Simulation summary

- AgAuS [P21/m]: r2SCAN+D3(BJ) a-axis lattice constant 4.090 Å, lattice constant b 5.929 Å, cell length c 5.749 Å, volumetric mass density 8.508 g/cm³, average distance from each atom to its closest neighbor 2.397 Å [experiment: AgAuS (petrovskaite): density 9.44 g/cm³ (X-ray density)]
- PbIrBa [#129], at a pressure of 4 GPa: PBEsol a-axis lattice constant 4.522 Å, cell length c 7.665 Å, volumetric mass density 11.37 g/cm³, average distance from each atom to its closest neighbor 2.928 Å
- Sn₂Ge₅Se₃Te₄ [#8], (100) in-plane biaxial strain of +1%: r2SCAN a-axis lattice constant 42.28 Å, lattice constant b 4.185 Å, cell length c 4.575 Å, volumetric mass density 5.529 g/cm³, average distance from each atom to its closest neighbor 2.725 Å, minimum first-shell coordination distance d_min of Ge 2.586 Å
- AgNb₅ [#65]: r2SCAN a-axis lattice constant 4.685 Å, lattice constant b 13.53 Å, cell length c 3.371 Å, volumetric mass density 8.899 g/cm³, average distance from each atom to its closest neighbor 2.795 Å, minimum first-shell coordination distance d_min of Ag 2.886 Å
- P2-type CoNaO₂: PBEsol a-axis lattice constant 2.886 Å, cell length c 10.34 Å, volumetric mass density 5.073 g/cm³, average distance from each atom to its closest neighbor 2.025 Å
- Cs2ZrI3Cl3 [Fmm2]: HSE06 a-axis lattice constant 11.21 Å, lattice constant b 11.52 Å, cell length c 11.67 Å, volumetric mass density 3.720 g/cm³, average distance from each atom to its closest neighbor 2.943 Å
- PtSn4-type Sn₄Ir: r2SCAN a-axis lattice constant 6.351 Å, lattice constant b 11.61 Å, cell length c 6.304 Å, volumetric mass density 9.535 g/cm³, average distance from each atom to its closest neighbor 2.761 Å, minimum first-shell coordination distance d_min of Ir 2.761 Å
- cubic Mn₇SrO₁₂: r2SCAN a-axis lattice constant 7.402 Å, volumetric mass density 5.438 g/cm³, average distance from each atom to its closest neighbor 1.976 Å, minimum first-shell coordination distance d_min of Sr 2.664 Å, largest Sr–ligand distance in the first coordination shell 2.664 Å
- HoSCl [#59]: rev-vdW-DF2 a-axis lattice constant 4.015 Å, lattice constant b 5.327 Å, cell length c 7.340 Å, volumetric mass density 4.917 g/cm³, average distance from each atom to its closest neighbor 2.671 Å, minimum first-shell coordination distance d_min of S 2.705 Å
- Ga₂In₂Te₃S [#42]: r2SCAN a-axis lattice constant 6.583 Å, lattice constant b 11.89 Å, cell length c 12.02 Å, volumetric mass density 5.536 g/cm³, average distance from each atom to its closest neighbor 2.677 Å
- Bi₄As₂Se₃ [#164]: HSE06+D3 a-axis lattice constant 4.156 Å, cell length c 16.75 Å, volumetric mass density 8.099 g/cm³, average distance from each atom to its closest neighbor 2.877 Å
- Ga₂Ni₃Sc [#194], uniaxial strain ∥ [0001]: -1%: r2SCAN a-axis lattice constant 4.057 Å, cell length c 11.22 Å, volumetric mass density 7.486 g/cm³, average distance from each atom to its closest neighbor 2.467 Å, minimum first-shell coordination distance d_min of Sc 2.705 Å, largest Sc–ligand distance in the first coordination shell 2.972 Å